Within r2SCAN+rVV10, the band of the umbrella of CH3 bonded to In (2 modes per cell) at the reacting site after the step O-SiMe3* + InMe3 → O-InMe2* + SiMe4 (earlier: SiMe3(NMe2) binds at O-H and loses NMe2 as HNMe2) on OH-terminated α-cristobalite SiO2(101) with 4.9 single Si-OH groups per nm² (cell area 1.6 nm²) (remark: not checked against measurements; the product may have lower forms) is found to have an infrared band strength per cell for out-of-plane polarisation of 1.1 km/mol.